Simulation summary

hydroxylated anatase TiO2 (001) facet with 4.7 singly coordinated OH groups per nm², Si atom (in Cl5Si2; bonded to 3 Cl and Si) of the adsorbed product of the step O-H* + Si2Cl6 → O-Si(SiCl3)Cl2* + HCl (SiCl3 = trichlorosilyl), coverage 0.78 per nm²; PBEsol ΔSCF on r2SCAN+rVV10 geometries (remark: its lab check passed, but had no case like this; the real surface's full reconstruction is left out; the product may have lower forms); BE(Si 2p3/2) relative to E_vac of the surface prior to adsorption (single-line experimental calibration): 107.91 eV
bare (0001) β-Si3N4, Si atom (in C2H7Si; bonded to H and 2 C, and to N of the surface) of reacted SiHMe3 (split into C2H7Si (on N and Si) and CH3 (on Si)), coverage 0.67 per nm²; HSE06 ΔSCF on r2SCAN+rVV10 geometries (remark: its lab check passed, but had no case like this; the surface is metastable, as it has a lower form; other products may be lower); BE(Si 2p3/2) relative to E_vac of the surface prior to adsorption (single-line experimental calibration): 107.37 eV; Si 2p3/2 binding energy shift relative to the substrate peak: 0.56 eV
pristine NiSi(010) in the Pnma setting with b as the smallest lattice parameter, surface Si atom (bonded to 4 Ni and Si, and to N of the adsorbate; 0.1 Å above the adsorbate-free surface's top heavy atom; one of 2 alike) beside intact adsorbed ZrCp(NMe2)3, coverage 0.44 per nm²; PBEsol ΔSCF on r2SCAN+rVV10 geometries (remark: its lab check passed, but had no case like this; the thin slab distorts; the surface is metastable, as it has a lower form; partly dissociated, with a bond stretched by over 18%); Si 2p3/2 binding energy (referenced to the Fermi level, calibrated to one measured line): 99.89 eV; Si 2p3/2 binding energy shift relative to the substrate peak: 0.13 eV
clean, distorted cubic TaN(100) surface, Si atom (bonded to 2 H and 2 Cl, and to N of the surface) of intact adsorbed SiH2Cl2, coverage 0.65 per nm²; RPBE ΔSCF on r2SCAN+rVV10 geometries (remark: its lab check passed, but had no case like this; the thin slab distorts; the surface is metastable, as it has a lower form; the slab is probably too thin, so it may be 0.4 eV off; at best metastable, as a reacted form is lower); Si 2p3/2 binding energy (referenced to the Fermi level, calibrated to one measured line): 102.05 eV